First-principles data

| Compound | Symmetry | Case | Theory | Remark | Result |
|---|---|---|---|---|---|
| LaRuFeSi2 | I-4m2, no. 119 | - | HSE | doubtful: it includes the strain energy of another functional's geometry | E_f -0.6 eV/atom |
| MgCdS2(010) | Pmmn, no. 59 | slab thickness = 13.2 Å | SCAN+rVV10 | doubtful: it includes the strain energy of another functional's geometry | E_surf 0.6 J/m^2 |